Task: estimate the HSE06 result for tetragonal La2BaS4 [I-42d].
Answer: theoretical bandgap energy 3.03 eV

Task: estimate the HSE06 result for Cs2LiAlF6 [Fm-3m].
Answer: theoretical bandgap energy 9.17 eV

Q: What does LDA give for hexagonal TlPd2Sb [P-6m2]?
A: The theoretical bandgap energy is 0.00 eV.

Q: What does HSE06 give for Tl2HgBe2F8 [R-3m]?
A: The theoretical bandgap energy is 3.87 eV.